- alpha-ZrSi [Pnma], (010) surface, 5.7 Å film: rVV10 DOS within ~0.2 eV of E_F 0.432 states/eV per atom
- (010) AlAs3Ga3Sb surface [Cm], 10.2 Å thick film: PBEsol theoretical direct band gap 0.884 eV
- (11-20) CuPt-ordered GaInSb2 surface [R3m], 11.4 Å thick film: r2SCAN E_surf 0.46 J/m²
- (110) CsCl-type iron rhodium surface, 6.3 Å thick film: LDA net magnetic moment μ 2.06 Bohr magnetons per atom
- Hf3ZrSe2S2Te4 [Cm]: rSCAN (remark: doubtful: it includes the strain energy of another functional's geometry) ΔE_mix vs. Cm Hf3ZrSe4Te4 and Cm Hf3ZrS4Te4 0.386 meV per atom
- SnSiO4 [P-421m], (001) surface, 11.9 Å film: PBE electron affinity χ 5.20 eV
- strontium metaplumbate [Cmcm]: PBE mass density 7.595 g/cm³, avg. NN distance r_NN 2.279 Å, lattice parameter a 3.365 Å, b-axis length 11.11 Å, c-axis lattice parameter 8.024 Å, average distance d_avg from Pb to the 6 nearest atoms 2.240 Å [experimental value: SrPbO3 (perovskite, Pnma): density = 7.828 g/cm³ (from unit-cell volume)]
- InN2Sc [P4/mmm], Si_In center, sublattice concentration 1/8: PBE (remark: doubtful: it includes the strain energy of another functional's geometry) substitution energy E_sub -1.04 eV
- Al3AuLa [I4mm], Pt_Au center, sublattice concentration 1/5: revPBE (remark: doubtful: it includes the strain energy of another functional's geometry) substitution energy E_sub -1.02 eV
- Ni2Si2Y [I4/mmm]: PW91 DOS within ~0.2 eV of E_F 0.623 states/eV per atom
- Co6NbTa [Amm2]: PBE V/N 12.0 Å³/atom
- B2C14CsRb [Cm], B_i⁰ center, vs. pure elements, 36 atoms/cell: PBEsol defect formation energy 5.81 eV